Computed values

Compound	Symmetry	System	Method	Result
MgPb₂Se₃	P-3m1	(10-10) surface plane, 10.8 Å thick film	GGA-PBEsol	surface energy 0.53 J/m²
AuC₂Cr₄Ge	P-6m2	(11-20) surface plane, 5.8 Å thick film	GGA-PBEsol	density of states within about 0.2 eV of the Fermi level 0.888 states/eV per atom; spin polarisation near the Fermi level 9.54 %; largest spin moment on one atom 1.977 μB